Computed values

Calculations on Lu2Co3B6 (space group Cmmm) with r2SCAN yield an enthalpy of formation of -0.55 eV/atom.
With r2SCAN, we obtain for cubic indium gallium arsenide (InGa7As8) (space group #216) an enthalpy of formation of -0.43 eV/atom.
With r2SCAN, we obtain for LaCo2Ge2 (space group I4/mmm) an enthalpy of formation of -0.54 eV/atom.
Calculations on rhombohedral strontium iridium oxide (Sr4IrO6) (space group #167) with r2SCAN yield an enthalpy of formation of -2.51 eV/atom.
Calculations on orthorhombic zirconium iron nitride (Zr4FeN2) (space group #63) with r2SCAN yield an enthalpy of formation of -1.16 eV/atom.
With r2SCAN, we obtain for tetragonal magnesium mercury nitride (Mg2HgN2) (space group #139) an enthalpy of formation of -0.37 eV/atom.
With r2SCAN, we obtain for orthorhombic holmium bismuth sulfide (HoBiS3) (space group #62) an enthalpy of formation of -1.40 eV/atom.
With r2SCAN, we obtain for Cr2Mg3Si3O12 garnet an enthalpy of formation of -2.86 eV/atom.
With r2SCAN, we obtain for tetragonal Ac-Ir-Sn compound AcIr2Sn2 (space group #129) an enthalpy of formation of -0.66 eV/atom.
With r2SCAN, we obtain for Ir3Zn5 (space group Amm2) an enthalpy of formation of -0.16 eV/atom.
With r2SCAN, we obtain for monoclinic barium indium nitride (Ba3In3N5) (space group #15) an enthalpy of formation of -0.39 eV/atom.
With r2SCAN, we obtain for orthorhombic praseodymium nickel silicide (Pr2Ni3Si5) (space group #72) an enthalpy of formation of -0.76 eV/atom.
Calculations on orthorhombic BrF3 (space group #36) with HSE06+D3 yield an enthalpy of formation of -0.86 eV/atom.
Calculations on perovskite ZrCaS3 with r²SCAN+rVV10 yield an enthalpy of formation of -2.05 eV/atom.
With r2SCAN, we obtain for half-Heusler BiPtY an enthalpy of formation of -1.17 eV/atom.
With r2SCAN, we obtain for tetragonal Mg-Zn-Al compound MgZn9Al2 (space group #141) an enthalpy of formation of 0.04 eV/atom.
Calculations on trigonal calcium lanthanum silver fluoride (CaLaAgF6) (space group #143) with r2SCAN yield an enthalpy of formation of -3.66 eV/atom.
With r²SCAN+rVV10, we obtain for Sr2Pt2Cd (space group Immm) an enthalpy of formation of -0.78 eV/atom.
Calculations on Pd2MnSn (space group Fm-3m) with r2SCAN yield an enthalpy of formation of -0.53 eV/atom.
With HSE06, we obtain for orthorhombic KRbSbF5 (space group #63) an enthalpy of formation of -2.70 eV/atom.
Calculations on triclinic Ga2BaSiSe6 (space group #1) with HSEsol yield an enthalpy of formation of -1.04 eV/atom.
Calculations on Pt6ZnIn (space group P4/mmm) with r2SCAN yield an enthalpy of formation of -0.39 eV/atom.
Calculations on orthorhombic silver selenide (AgSe2) (space group #58) with r2SCAN yield an enthalpy of formation of -0.09 eV/atom.
With HSE06, we obtain for monoclinic zinc beryllium selenide (ZnBe2Se3) (space group #9) an enthalpy of formation of -0.90 eV/atom.
With r²SCAN+rVV10, we obtain for KMnCl3 (space group Pnma) an enthalpy of formation of -1.96 eV/atom. When KMnCl3 (phase not stated) is measured, the formation enthalpy is -223.4 kcal/mol, or -1.938 eV/atom (298 K, solution calorimetry).
With HSE06, we obtain for monoclinic BiBO3 (space group #14) an enthalpy of formation of -1.86 eV/atom.
With HSE06+D3, we obtain for orthorhombic SmO2H2Cl (space group #62) an enthalpy of formation of -2.28 eV/atom.
Calculations on tetragonal Y-Pd-In compound YPd2In4 (space group #123) with r2SCAN yield an enthalpy of formation of -0.59 eV/atom.
With PBEsol, we obtain for monoclinic hafnium nitride (Hf6N5) (space group #12) an enthalpy of formation of -1.74 eV/atom.
Calculations on tetragonal terbium iron germanide (TbFe2Ge2) (space group #139) with r2SCAN yield an enthalpy of formation of -0.48 eV/atom.
Calculations on CuAu-type PtNi with r2SCAN yield an enthalpy of formation of -0.13 eV/atom. In the lab, Pt0.5Ni0.5 (alloy, Fm-3m) shows a formation enthalpy of -9.264 kJ/mol (298 K, solid solution, from solid Pt and Ni).
Calculations on BaMg2Sb2 (space group P-3m1) with r²SCAN+rVV10 yield an enthalpy of formation of -0.96 eV/atom.